Calculated properties

According to transition-state theory on r²SCAN+rVV10 (no better than guessing on published processes), the initial uptake of bis(ethylcyclopentadienyl)ruthenium after the inhibitor bis(dimethylamino)dimethylsilane (100 Pa; a layer with a one-molecule gap in each cell wherever it stays) on clean TiN(100) vs. amorphous Si3N4 (4.3 NH2/nm², 4.3 NH/nm²) (precursor at 10 Pa) (remark: this method missed its lab check on sticking probabilities; first steps on ideal surfaces, not a film's selectivity; one patch of a glass that a learned potential made; the limits are for a further step that takes 1 s or no time; the slab has a lower form; this approach missed its lab check on selectivity; uptake on Si3N4 is rough; uptake on TiN(100) is rough) has a lower end of the estimated range of log10 of the TiN(100) versus Si3N4 uptake-rate ratio at 350 °C of 11.4 and an upper bound on log10(r_TiN(100)/r_Si3N4) at 350 °C of 15.0.